With optB88-vdW//rev-vdW-DF2, we obtain for B–H bond cleavage in adsorbed BH on W(110), leaving B* and H* (remark: not checked against measurements) a reaction energy for separately adsorbed reactants and products of 0.07 eV. Calculations on the reaction O-H* + Ti(NMe2)4 → O-Ti(NMe2)3* + HNMe2 (Ti(NMe2)4 = tetrakis(dimethylamido)titanium) on amorphous Al2O3 with 7.2 OH per nm² (1.11 nm² cell) with HSE06-D3(BJ)//r2SCAN+rVV10 (remark: not checked against measurements; one patch of a glass that a learned potential made; other bonds change too; the slab has a lower form) yield an overall reaction energy, separated reactants to separated products of -2.12 eV. With rev-vdW-DF2 on r2SCAN+rVV10 geometries, we obtain for the reaction Si-F + HBr → Si-Br + HF of one molecule with one Si-F bond in amorphous silicon oxyfluoride (SiOF) whose F atomic fraction is 7% (represented by Si<sub>36</sub>F<sub>8</sub>O<sub>68</sub>) (single representative site, d(Si–F) = 1.57 Å, attacked Si coordination: 1 F + 3 O, leaving F coordination: 1 Si) (remark: the same calculation in r2SCAN+rVV10 missed its lab check on reaction energies; the glass is a bond-switching model) an overall reaction energy from the separated molecule and glass to the reacted glass and gaseous by-product (negative if exothermic) of 0.70 eV. With r2SCAN+rVV10, we obtain for the reaction SiH2CH3* + H* → SiH2* + CH4(g) (elimination from an adsorbed fragment; the group's CH3 leaves with the other site's H) at the two atoms of one dimer (Si-SiH2CH3 and Si-H) on otherwise hydrogen-terminated Si(001) 2x1 surface (2.36 nm² slab cell) (remark: not checked against measurements; the path's product lies well above the lowest) a reaction energy to the separated products of 2.34 eV, a pre-desorption reaction energy (to adsorbed products) of 2.25 eV and an E<sub>des</sub> (product) of 0.09 eV. With optB88-vdW//r2SCAN+rVV10, we obtain for the reaction Hthd → C11H19O2* + H* (by C-H scission; Hthd = 2,2,6,6-tetramethyl-3,5-heptanedione (enol)) on clean Mo(110) surface (lateral cell area: 1.54 nm²) (remark: not checked against measurements) a reaction energy before product desorption, relative to the separated reactants, with the surface annealed of -2.83 eV. Calculations on the surface reaction NH<sub>3</sub>* + Cl* ⟶ NH<sub>2</sub>* + HCl* on the Ni/Si-terminated NiSi(111) slab with rev-vdW-DF2 (remark: not checked against measurements) yield a reaction energy for separately adsorbed reactants and products of 1.41 eV. Calculations on the reaction C4H9S* → C4H8 + SH* at a full inhibitor layer of butanethiol (bound by BuSH → C4H9S* + ½ H2; 5.7 per nm²) on clean Ru(0001) surface (lateral cell area: 1.57 nm²) with r2SCAN+rVV10 (remark: this method missed its lab check on layers' densities and losses; the product isn't quite the equation's) yield an energy change of reaction, with the products still adsorbed of 0.79 eV and a reaction energy to the separated products of 1.17 eV. Calculations on the reaction HfCl4 → HfCl3* + Cl* at a full inhibitor layer of butylphosphonic acid (bound by BuPO3H2 → PC4H10O3* + H*; 3.8 per nm²), less one molecule per cell, on bare C54-TiSi2(001) (1.57 nm² cell) with rev-vdW-DF2//r2SCAN+rVV10 (remark: not checked against measurements; other bonds change too; the slab has a lower form) yield a reaction energy from the separated reactants to the adsorbed products of -1.42 eV.